DFT (PBEsol) predicts that the point defect Cl_Te in Y₆RhTe₂ [P31m] (1 in 6) has a substitution energy of 0.93 eV.